DFT results

Crystal	Space group	Case	Method	Remark	Surface energy σ [J/m2]
matlockite-type BaFCl	P4/nmm	(100) surface, 8.7 Å film	PET-MAD-S 1.6 (machine-learned potential)	-	0.49
(100)-oriented dimanganese antimonide surface	P4/nmm, tetragonal	3.9 Å film	PBEsol	not the ground state	1.30
(10-10)-oriented HfZr2N3 surface	P-3m1, trigonal	5.5 Å film	PBE	doubtful: it includes the strain energy of another functional's geometry	2.58
Li2Sr2CTe	Pmn21	(100) surface, 6.2 Å film	PET-OMat-S (machine-learned potential)	-	0.12
(110)-oriented aluminum arsenide surface	-	10.1 Å film	r2SCAN	-	0.87
corundum-type In2O3	R-3c	(10-11) surface, 4.6 Å film	PBEsol	doubtful: it includes the strain energy of another functional's geometry	1.18
(110)-oriented PtPd surface	I4_1/amd, tetragonal	7.0 Å film	EAM (force field)	-	2.20
(001)-oriented IrRh2Al3 surface	C2/m, monoclinic	6.3 Å film	PBEsol	-	2.15